First-principles data

crystal  symmetry  case  functional  remark  result
3C-SiC  F-43m  H_i–H_i center, most stable configuration of each charge state  DFT-HSE06  the pair may not be bound; it may have changed its form; not checked against measurements  change in formation energy at -2% biaxial strain in the (001) plane in the most favourable orientation (charge +2, Fermi level at the valence band top) 305 meV
isolated system of one neutral hydrogen atom and one neutral rhenium atom  -  lowest electronic state found, unrestricted calculation  scalar-relativistic r²SCAN  -  net number of unpaired spins (1.3 Å apart) 4; net number of unpaired spins (1.4 Å apart) 4
amorphous phase of In-Ga-Zn-O with 1:1:2 cation stoichiometry  -  O atom (bonded to 1 Ga and 3 Zn; 2.60 Å from the defect) at interstitial H (charge -1; as H on metal; nearest metals Ga at 1.6 Å, Zn at 1.9 Å, Zn at 2.3 Å, In at 3.0 Å and Zn at 3.2 Å)  DFT-r2SCAN  such values missed their lab check; a learned potential made the glass; usually not the lowest form at this charge; includes a lasting rearrangement of the glass  quadrupole coupling C_Q of ¹⁷O -1.45 MHz; field-gradient asymmetry η 0.75
HCl adsorbed on Ge(100)-(2×1), with one Cl on each dimer atom  -  coverage 0.78 per nm², intact  rev-vdW-DF2//r²SCAN+rVV10  not checked against measurements  adsorption energy (negative if bound) -0.14 eV
aqueous cleavage of the Si-O bond of Si(OH)3-OB(OH)3⁻ (a cluster model of borosilicate glass) by water (helped by H3PO4)  -  extra explicit waters: 3, etchant: 1 M, mechanism: associative  PBE0-D3(BJ)/SMD//B3LYP-D4  this method missed its lab check  Gibbs energy barrier at 25 °C (largest rise from the reactants or any minimum reached first) 78.3 kJ/mol; log10 of the Eyring rate per bond in s⁻¹ (25 °C, 1 mol/L of etchant) -0.9
gas-phase dissociative ionization e⁻ + Ti(SiMe3)Cl3 → TiCl3 + SiMe3⁺ + 2 e⁻  -  -  B2GP-PLYP-D3(BJ)//ωB97X-D3(BJ)  not checked against measurements  thermochemical threshold energy at 0 K 8.25 eV
amorphous Si3N4 with 4.3 NH2 and 4.3 NH per nm²  -  reaction HfI4 → HfI3* + I*, 1.16 nm² cell  r²SCAN+rVV10  this method missed its lab check on barriers; its edge-sharing tetrahedra may be unusually reactive; one patch of a glass that a learned potential made; the saddle may be that of another motion; the slab has a lower form  transition-state energy (relative to the separated reactants) -0.50 eV
Bi in place of Ba at the 180° domain wall on (100) in tetragonal BaTiO3  -  with a and b clamped to SrTiO3, charge +1, defect at (0, 0, 0) of the non-polar parent's cell, one defect per 65 Å² of wall  LDA on r²SCAN+rVV10 geometries  not checked against measurements; the defect partly reverses its neighbours; uncorrected for its images' field, which can attract the wall  binding energy to the wall (positive if they attract) 0.001 eV; size of its energy difference between the two domains 0.000 eV